Simulation summary

SOGGA11 predicts that neutral interstitial silicon in SnSi5Ge6 (No. 3) (calculated in a cell of 24 atoms) has a maximum atom-resolved spin moment of 0.000 μB.
r²SCAN gives a (100)-oriented film of NiAgO2 (~10 Å thick, indexed on the ordered crystal's axes) a maximum atom-resolved spin moment of 0.824 μB.
r²SCAN predicts that the (010) surface of Bi2FeF8 (No. 12) (11.0 Å thick) has a maximum atom-resolved spin moment of 3.531 μB.
r²SCAN predicts that a (010)-oriented film of IrBa3O6 (~12 Å thick, indexed on the ordered crystal's axes) (remark: not the ground state) has a maximum atom-resolved spin moment of 1.350 μB.